Calculated properties

* LuY$_4$ in I4/m, tetragonal: PET-OMAD-S (machine-learned potential) ΔH$_f$ 0.1 eV/atom
* Co5Ni in P4/mmm: PET-OMat-S (machine-learned potential) (remark: without LO-TO splitting) highest phonon wavenumber at q = 0 (without LO–TO splitting) 251 cm^-1